gaseous BMe2(SiCl3), name: dimethyl(trichlorosilyl)borane by binary-encounter-Bethe (BEB) theory on Hartree-Fock orbitals with an ωB97M-V threshold (remark: not checked against measurements) => total electron ionization (EI) cross-section maximum 19.1 Å², electron energy at the peak of the ionisation cross section 72 eV
Ni_5 on clean distorted-cubic TaN(100), lowest form found, unreacted with the surface by RPBE (remark: the same calculation in r2SCAN+rVV10 missed its lab check; a soft, vacancy-free slab, unlike the real crystal) => binding energy per atom relative to isolated adatoms (positive = bound) 0.60 eV, dissociation energy for loss of one atom as an isolated adatom 0.89 eV, formation energy per atom with respect to bulk metal 0.81 eV, energy released per atom on forming the adsorbed cluster from free gas-phase atoms (positive if exothermic) 3.33 eV, splitting energy into 3-atom + 2-atom adsorbed clusters 1.05 eV
WSi2 in No. 139, freestanding 0.91-nm-thick (110)-oriented thin film, 4 atomic layers, 300 K, current along [1-1-1] by PBEsol on rescaled r2SCAN geometries (remark: not checked against measurements) => ballistic conductance per unit width G/W 6.92 G₀/nm, Sharvin conductance per unit area 0.591 ×10¹⁵ S/m², ballistic conductance per area normalized to the bulk value 3.52, relative conductivity σ/σ_bulk (constant-τ approximation, same τ for both) 1.93
hydroxylated monoclinic ZrO2(-111), with 4.5 bridging OH per nm², MoCl5 adsorbed on a full inhibitor layer of butylphosphonic acid (bound by BuPO3H2 + OH* → PC4H10O3* + H2O; 4.5 per nm²), less one molecule per cell,, 1.33 nm² cell by transition-state theory on rev-vdW-DF2//r2SCAN+rVV10 (remark: not checked against measurements; the reference layer relaxed to a lower form; with estimated vibrations) => Arrhenius activation energy for molecular desorption (400 °C) 0.48 eV, log10 of the first-order rate constant for molecular desorption in s⁻¹ at 250 °C 11.9, log10 of the first-order rate constant for molecular desorption in s⁻¹ at 400 °C 13.0
hcp/bcc Re(0001)/W(110) heterointerface, listed from the bottom up, matched at 15:14 surface cells, strained by up to 0.7%, each crystal's close-packed rows turned from the last one's by 11° by r2SCAN (remark: this method missed its lab check; an idealized interface) => W_adh, W on Re 5.28 J/m^2
cubic perovskite SrTiO3, Cu substitutional on Ti (Cu(Ti)) by r2SCAN (remark: the spin is unsure) => unpaired electron count at charge -1 2, unpaired electron count at charge -2 1, unpaired electron count at charge -3 0.0, μ_Cu in the PAW sphere at defect charge state q = -1 0.98 μ_B, μ_Cu in the PAW sphere at defect charge state q = -2 0.69 μ_B
the gas-phase ion-pair formation e⁻ + GaMe2(OSiH3) → GaMe2⁺ + SiH3O⁻ + e⁻ by ωB97M-V//ωB97X-D3(BJ) (remark: not checked against measurements) => 0 K thermochemical threshold energy 7.60 eV
the aqueous equilibrium [Pt(H2O)4]²⁺ + C2H8N2 ⇌ [Pt(C2H8N2)(H2O)2]²⁺ + 2 H2O, ligand, in any protonation state: ethylenediamine by PBE0-D3(BJ)/SMD//B3LYP-D4 with 12 explicit outer waters (remark: the same calculation in ωB97M-V/SMD missed its lab check; the method's mean absolute error on like measurements is 2.2 log units; a structure keeps a stray imaginary mode) => log10 K_assoc at T = 25 °C 29.9
single Zr atom adsorbed on a suspended 2H-WS2 monolayer by HSE06 (remark: the same atoms are lower as another defect; such sites, shapes and spins missed their lab check) => vertical distance of Zr above the outermost atomic plane, charge +1 1.72 Å, Bader (QTAIM) charge of the Zr atom, q = +1 1.21 e, total spin magnetization for charge state 0 4 μ_B, dNN(Zr–S), q = 0 2.45 Å, vertical distance of Zr above the outermost atomic plane, charge 0 1.64 Å, Bader (QTAIM) charge of the Zr atom, q = 0 1.13 e
wurtzite AlN, Fe substitutional on Al (Fe(Al)), charge +1, 4 unpaired electrons, no free-carrier scattering, 1e20 defects/cm³ by HSE06 (partly with r2SCAN force constants) + T-matrix and Boltzmann transport (remark: the same calculation in r2SCAN missed its lab check on dopants that give free carriers; the defect's scattering is probably a little low; leaves out scattering by the defect's spin or reorientation) => 300 K lattice thermal conductivity k⊥c 162 W/(m K), lattice thermal conductivity along the c axis at 300 K 158 W/(m K)
a-TiO2 (4.1 OH/nm²), reaction Hf(OtBu)4 → Hf(OtBu)3* + OtBu* (Hf(OtBu)4 = tetrakis(tert-butoxo)hafnium), 1.46 nm² cell by optB88-vdW//r2SCAN+rVV10 (remark: not checked against measurements; one patch of a glass that a learned potential made; the product is barely a minimum) => ΔE_rxn (separated reactants → adsorbed products) -2.36 eV
AlH3Cl* dissociation to AlH2Cl* + H* on the RhAl(110) surface exposing both Al and Rh by harmonic transition-state theory on r2SCAN+rVV10//rev-vdW-DF2 (remark: the same calculation in rev-vdW-DF2 missed its lab check on barriers) => lg(k_fwd/s⁻¹) at 200 °C 12.7, lg(k_fwd/s⁻¹) at 300 °C 12.8, lg(k_fwd/s⁻¹) at 400 °C 12.8, lg(k_rev/s⁻¹) at 300 °C, site-normalised, unit coverages 6.5
hydroxylated monoclinic HfO2(-111), with 2.3 terminal OH and 2.3 bridging OH per nm², Hf atom (in C12H15HfO; bonded to O and 10 C, and to O of the surface) of the adsorbed product of the step O-Hf(MeCp)2(OMe)* + H2O → O-Hf(MeCp)2(OH)* + MeOH (earlier: Hf(MeCp)2Me(OMe) binds at O-H and loses Me as CH4), coverage 0.76 per nm² by HSE06 ΔSCF on r2SCAN+rVV10 geometries (remark: its lab check passed, but had no case like this; the product may have lower forms; less sure for a transition metal in a compound) => ΔBE(Hf 4f7/2) vs. the substrate peak -0.11 eV
amorphous InGaZnO4 generated with a cooling rate of 3 K/ps, In atom (bonded to 6 O at 2.12 to 2.30 Å), defect-free, quenched sample 5 by HSE06 on r2SCAN geometries (remark: such values missed their lab check, which had only other elements; a learned potential made the glass) => ¹¹⁵In NMR quadrupolar coupling parameter C_Q 117 MHz
a (100) superlattice of rutile TiO2 and SiO2, 2 and 1 cation planes in turn, stress-free, space group Pnnm, the ideal rutile cell's axes, single domain at 0 K and fixed strain by PBEsol (remark: the same calculation in r2SCAN+rVV10 missed its lab check; undoped rutile TiO2 comes out much too soft) => relative permittivity perpendicular to the layers, evaluated between ±1 MV/cm 32.1, polarization change ΔP⊥ under 1 MV/cm applied normal to the layers 2.76 μC/cm², energy storage density at 1 MV/cm perpendicular to the layers 1.37 J/cm³
CC(O)CHCO(ads) → OCCHCO(ads) + C(ads) on Co(0001) by RPBE//rev-vdW-DF2 (remark: not checked against measurements) => reaction energy with each species adsorbed separately 0.04 eV
amorphous SiO2, reaction Si-O + HCl → Si-Cl + H-O of one molecule with one Si-O bond, at one 1.62 Å bond picked as typical, with the attacked Si bonded to 4 O, and the leaving O to 2 Si at an angle of 142° to the bond, before the molecule comes by r2SCAN+rVV10 (remark: a learned potential made the glass) => attacked-Si Bader charge 3.25 e, atoms-in-molecules (AIM) net charge of the leaving oxygen -1.64 e
amorphous WO3 with 4.1 OH per nm² (a model of tungsten's native oxide), HfI4 adsorbed, 1.46 nm² cell by optB88-vdW//r2SCAN+rVV10 (remark: not checked against measurements; one patch of a glass that a learned potential made) => adsorption energy for molecular (undissociated) adsorption, negative if favorable -1.35 eV
gas-phase dissociation Zn(iPr) → Zn + iPr by B2GP-PLYP-D3(BJ)//ωB97X-D3(BJ) (remark: not checked against measurements) => 0 K bond dissociation energy 0.30 eV
bare Mo(110) slab, reaction C4H10O3P* → C4H9* + HO3P* at a full inhibitor layer of butylphosphonic acid (bound by BuPO3H2 → PC4H10O3* + ½ H2; 5.9 per nm²), 1.54 nm² cell by r2SCAN+rVV10 (remark: this method missed its lab check on layers' densities and losses; a lower path may exist; a structure isn't fully relaxed; other bonds change too) => activation energy 5.67 eV
gaseous HfF2(NH2), name: amidodifluorohafnium by PBE0-D3(BJ)//ωB97X-D3(BJ) (remark: not checked against measurements) => ionization energy without geometry relaxation 7.48 eV, ionization energy (adiabatic) 7.19 eV, EA_vert 0.68 eV, adiabatic electron affinity 0.68 eV, vertical detachment energy (VDE) of the anion 0.97 eV
diamond-cubic Ge in No. 227, Pt substitutional (Pt(Ge)), net spin 0 μB at charge 0 and 1 μB at charge -1 by HISS (remark: the spin is unsure; other motions may carry the capture; the carrier changes its orbital on the way; such barriers missed their lab check, and real ones can be far lower) => ΔEb for h⁺ capture (Marcus), initial charge state -1 0.30 eV
gaseous Mo(SiH3)F5, name: pentafluoro(silyl)molybdenum by ωB97M-V//ωB97X-D3(BJ) => Mo 4d contribution to the orbital from which the electron is removed in vertical ionisation 38 %, F 2p contribution to the orbital from which the electron is removed in vertical ionisation 24 %, Si 3p contribution to the orbital from which the electron is removed in vertical ionisation 23 %, H 1s contribution to the orbital from which the electron is removed in vertical ionisation 6 %, fraction of the vertically ionized orbital outside the occupied free-atom shells 6 %, r.m.s. radius of the orbital that loses an electron on vertical ionisation 1.7 Å
amorphous 3:1:2 indium-gallium-zinc oxide, O atom (neighbours Ga at 1.83 Å (which has 5 O), In at 2.09 Å (5 O), In at 2.10 Å (5 O); 3.17 Å from the defect) at an O vacancy holding one H (charge +1; as H on metal; the missing O was bonded to 4 In; nearest metals In at 2.0 Å, In at 2.3 Å, In at 2.4 Å, In at 2.4 Å and In at 3.4 Å) by HSE06 ΔSCF on r2SCAN geometries (remark: not checked against measurements; a learned potential made the glass; the structure isn't a minimum in HSE06; includes a lasting rearrangement of the glass; without the cell's charged background, about 0.2 eV higher per unit of positive charge) => ΔBE(O 1s) relative to the O mean in the defect-free film -0.18 eV
bare W(110) slab, reaction HfCl4 → HfCl3* + Cl* at a full inhibitor layer of diethyl disulfide (bound by Et2S2 → 2 C2H5S*; 2.7 per nm²), less one molecule per cell,, 1.48 nm² cell by r2SCAN+rVV10 (remark: not checked against measurements; the inhibitors move aside, over an unknown barrier; the top may be a constrained point on the way into the layer) => transition-state level, with the zero of energy at the separated reactants -0.66 eV, TS energy on the inhibited surface relative to that on the uninhibited surface, each at its best site 2.36 eV
the gas-phase dissociative ionization e⁻ + MoOCl(OEt) → MoO(OEt) + Cl⁺ + 2 e⁻ by B2GP-PLYP-D3(BJ)//ωB97X-D3(BJ) (remark: not checked against measurements) => 0 K thermochemical threshold energy 17.26 eV
La,Y-codoped polar orthorhombic (Pca2_1) HfO2 with La on 6.25% and Y on 6.25% of the cation sites and compensating vacancies on 3.12% of the O sites, stress-free, one quasi-random Hf28La2Y2O62 cell by r2SCAN+rVV10 => CN_eff(O) 3.3, d_mean(O), bond length 2.138 Å
reaction Ru(acac)* + H* → Ru* + Hacac* on Ru/Si-terminated CsCl-type RuSi(110), Hacac: acetylacetone (enol), acac: acetylacetonate by rev-vdW-DF2 (remark: this method puts whole depositions too far uphill) => reaction energy with each species adsorbed separately 0.83 eV
β-Si3N4(0001) with 6.0 NH2/nm² and 6.0 NH/nm², band of the umbrella of CH3 bonded to O (3 modes per cell) at the reacting site after the step N-H* + Hf(OMe)4 → N-Hf(OMe)3* + MeOH, 1.5 nm² cell by PBEsol (remark: not checked against measurements; the product may have lower forms; rough, from few k-points) => infrared intensity per cell, sum of the two in-plane polarizations 16 km/mol
amorphous In-Ga-Zn oxide (In:Ga:Zn = 1:1:4), Zn atom (bonded to 4 O; to 5 O without the defect; 2.59 Å from the defect) at interstitial H (charge -1; as a hydroxyl; nearest metals Zn at 2.4 Å, Zn at 2.6 Å, Zn at 2.6 Å, Ga at 2.7 Å and In at 2.7 Å) by HSE06 on r2SCAN geometries (remark: such values missed their lab check; a learned potential made the glass; the structure isn't a minimum in HSE06; it may ionize in a larger cell; metals trap two of the electrons, and in HSE06 such forms are almost never as stable as charge +1) => ⁶⁷Zn C_Q 28.7 MHz
WSe2 (4 layers, stacking order AbA BcB CaC AcA), sites lettered from the bottom, anions in capitals by LDA (remark: not checked against measurements) => vertical distance between the adjacent surface atomic planes of layers 1 and 2, counted from the bottom 3.081 Å, vertical distance between the adjacent surface atomic planes of layers 2 and 3, counted from the bottom 3.088 Å, vertical distance between the adjacent surface atomic planes of layers 3 and 4, counted from the bottom 3.064 Å
clean (001)-oriented C54 TiSi2 surface, C atom (in C3H9Si; bonded to 3 H and Si, and to Ti of the surface) of reacted SiHMe3 (split into C3H9Si (on Si and Ti) and H (on Si and Ti)), coverage 0.64 per nm² by PBEsol ΔSCF on r2SCAN+rVV10 geometries (remark: its lab check passed, but had no case like this; the thin slab distorts; the surface is metastable, as it has a lower form; other products may be lower) => C 1s XPS peak position on a Fermi-referenced binding-energy scale calibrated with one measured line 284.59 eV